* OH-terminated α-cristobalite SiO2(101) bearing 4.9 single Si–OH groups per square nanometer, N atom (in C6H18N3Sn; bonded to 2 C and Sn; accepting an H bond from O; one of 2 alike) of the adsorbed product of the step O-H* + Sn(NMe2)4 → O-Sn(NMe2)3* + HNMe2, 0.61 nm⁻² coverage: r2SCAN ΔSCF on r2SCAN+rVV10 geometries (remark: its lab check passed, but had no case like this; the product may have lower forms) core-level N 1s binding energy (from the vacuum level of the adsorbate-free surface, calibrated to one measured line) 404.69 eV
* bare β-Si3N4(0001), surface N atom (bonded to 2 Si, and to Zr of the adsorbate; 0.3 Å below the adsorbate-free surface's top heavy atom; one of 3 alike) beside intact adsorbed ZrCl4, coverage 0.67 per nm²: PBEsol ΔSCF on r2SCAN+rVV10 geometries (remark: its lab check passed, but had no case like this; the surface is metastable, as it has a lower form) core-level N 1s binding energy (from the vacuum level of the adsorbate-free surface, calibrated to one measured line) 402.47 eV, core-level N 1s binding-energy shift (relative to the substrate's own line) -0.35 eV